Q: What does HSE06-D3//r2SCAN+rVV10 give for PH$_3$ on amorphous Al$_2$O$_3$ with 7.2 OH/nm² (0.90 intact molecules per nm²) (remark: not checked against measurements; one small patch, and a learned potential made the glass; the surface is metastable, as it has a lower form)?
A: The binding energy to the surface (negative if bound) is -0.57 eV.

Q: What does rev-vdW-DF2//r2SCAN+rVV10 give for H2Se adsorbed on hydroxylated monoclinic HfO2(-111), with 2.3 terminal OH and 2.3 bridging OH per nm² (coverage 0.76 per nm², intact) (remark: not checked against measurements; at best metastable, as a reacted form is lower in r2SCAN+rVV10)?
A: The binding energy to the surface (negative if bound) is -0.63 eV.

Q: What does ωB97M-V//r2SCAN+rVV10 give for NH3 adsorbed on bare α-quartz SiO2(0001), closed by siloxane bridges (coverage 0.70 per nm², intact) (remark: not checked against measurements)?
A: The binding energy to the surface (negative if bound) is -0.21 eV.

Q: What does HSE06-D3//r2SCAN+rVV10 give for BH$_3$ on an unpassivated Si(100) wafer surface, p(2×2) with buckled dimers (0.85 intact molecules per nm²) (remark: the same calculation in r2SCAN+rVV10 missed its lab check; partly dissociated, with a bond stretched by over 18%; counts from the monomer, though the vapour can be largely dimers)?
A: The binding energy to the surface (negative if bound) is -2.14 eV.